Calculated properties

Rb3Sr2US6 (C2/m)
functional: HSE06
calculated band gap: 2.82 eV

MgNi6Zn6 (Immm)
functional: r2SCAN
resistivity times mean free path along worst axis: 15.1 ×10⁻¹⁶ Ω m²

LiSr$_{2}$NTe (P4/mmm, #123)
functional: r2SCAN
mean electron effective mass: 0.29 m_e

TlPdH$_{2}$Cl$_{8}$ (P$\bar{1}$, #2)
functional: r²SCAN+rVV10
electron mass (at 7° from the normal to the ab plane): 5.7 m_e
electron mass (at 6° from [1−10]): 8.1 m_e

Ti$_{5}$Pt$_{3}$O (P6$_{3}$/mcm, #193)
functional: r2SCAN
absorption of a small sphere in water (400 to 700 nm): 11 μm²/μm³
absorption of a small sphere in water (700 to 1350 nm): 4.5 μm²/μm³

LaNi$_{4}$Al$_{8}$ (I4/mmm, #139)
functional: r2SCAN
interband ε2 (0.5 eV): 67
interband ε2 (0.75 eV): 43
interband ε2 (1 eV): 35
interband ε2 (1.25 eV): 29
interband ε2 (1.5 eV): 23
interband ε2 (2 eV): 17

Nb$_{12}$MoSn$_{3}$ (Pmmm, #47)
functional: r2SCAN
permittivity at 633 nm (ε1): -6.2
permittivity at 633 nm (ε2): 28

Pb$_{2}$DyUS$_{6}$ (R3, #146)
functional: HSE06
remark: 4f levels left out
calculated least direct gap: 2.35 eV